First-principles data

intermetallic Sr₂Ni₂Zn₁₅ (R3̄m) / DFT (r2SCAN) / free-carrier plasma frequency: 3.87 eV / √⟨v_F²⟩: 5.52 ×10⁵ m/s / ρ0 × λ: 19.4 ×10⁻¹⁶ Ω m² / smallest intraband plasma frequency: 3.47 eV / plasma frequency along the direction where it is highest: 4.57 eV / ρλ along the most favorable axis: 14.7 ×10⁻¹⁶ Ω m²